- Hg₅I₂ (space group C2/m): hybrid DFT (HSE06) computed band gap 0.93 eV
- Sr₇CaZr₈(BO₃)₁₆ (space group R3̄): r2SCAN0 magnetization M 0.00 Bohr magnetons per atom
- MnPdSb₆ (space group C2/m): DFT (r2SCAN) computed band gap 0.00 eV
- Tc₅Si₃ (space group I4/mcm): DFT (r2SCAN) mass density 8.97 g cm⁻³, energy above the convex hull of competing phases 24 meV/atom, atomization energy per atom 6.09 eV atom⁻¹, DOS at the Fermi level 0.82 per eV per atom [experiment: Tc5Si3 (phase not stated): density 8.968 g/cm³ (X-ray)]